DFT results

harmonic transition-state theory on r2SCAN+rVV10//rev-vdW-DF2 run on surface reaction SiBr3_ads → SiBr2_ads + Br_ads on tetragonal MoSi2(110) terminated by both Mo and Si atoms (remark: the same calculation in rev-vdW-DF2 missed its lab check on barriers) finished: log10 of the forward rate constant in s⁻¹ (200 °C) = 10.9, log10 of the forward rate constant in s⁻¹ (300 °C) = 11.1, log10 of the forward rate constant in s⁻¹ (400 °C) = 11.3, log10 of the backward rate constant in s⁻¹ (300 °C, per site at unit coverages) = 7.6